Calculated properties

| Crystal | Space group | Method | E_f [eV atom⁻¹] |
|---|---|---|---|
| RuIrCuAl | P4mm | PET-OMat-S (machine-learned potential) | -0.19 |
| GaAl2P2N | I-4m2 | PET-OMat-S+D3(BJ) (machine-learned potential) | -0.63 |